Computed values

MgMn5S8 [I-4m2, No. 119] / DFT-r2SCAN / density: 3.46 g/cm³
SrPdPtIn2 [P4/nmm] / DFT-r2SCAN / density: 8.78 g/cm³
AgNi2F6 [P4_2/mnm, No. 136] / r2SCAN+U / density: 5.14 g/cm³
La5CoSn [P4/mmm] / DFT-r2SCAN / density: 6.86 g/cm³
CaYAg [I4mm] / DFT-r2SCAN / density: 4.49 g/cm³
BaPd2InSn [P4/nmm, No. 129] / DFT-r2SCAN / density: 7.86 g/cm³
Cr4AlSi [P4/mmm, No. 123] / DFT-r2SCAN / density: 5.80 g/cm³
hexagonal SrNiO3 [P63/mmc] / r2SCAN+U (remark: elastically unstable) / density: 5.44 g/cm³
Mg5NiPd6 [Immm] / DFT-r2SCAN (remark: elastically unstable) / density: 7.51 g/cm³
Zn2Ta2O7 [C2/m, No. 12] / DFT-r2SCAN / density: 6.79 g/cm³
Ba2CuTaS5 [Cmc2_1, No. 36] / DFT-r2SCAN / density: 5.21 g/cm³
W2(PO4)3 [R-3, No. 148] / r2SCAN+U / density: 4.59 g/cm³
BaYbCo4O7 [Cc, No. 9] / r2SCAN+U / density: 6.26 g/cm³ / formation energy with spin-orbit coupling: -1.979 eV/atom
AuNb2Se4 [P3m1, No. 156] / r2SCAN+rVV10 / density: 7.81 g/cm³
La5Co2In [Immm, No. 71] / DFT-r2SCAN (remark: elastically unstable) / density: 6.80 g/cm³
ScAu2Zn2 [P2_1/m, No. 11] / DFT-r2SCAN (remark: elastically unstable) / density: 11.3 g/cm³